1. underdense amorphous InGaZnO₄ of density 4.75 g/cm³, H atom (neighbours Ga at 1.61 Å (which has 3 O), In at 2.21 Å (5 O); nearest O at 2.68 and 2.79 Å) at interstitial H (charge -1; as H on metal; nearest metals Ga at 1.6 Å, In at 2.2 Å, Zn at 3.5 Å, Zn at 3.8 Å and In at 4.0 Å): r²SCAN (remark: such values missed their lab check, which had only other elements; a learned potential made the glass; usually not the lowest form at this charge) ²H quadrupole coupling C_Q (eQV_zz/h) 0.059 MHz, asymmetry ηQ of the quadrupole coupling tensor 0.36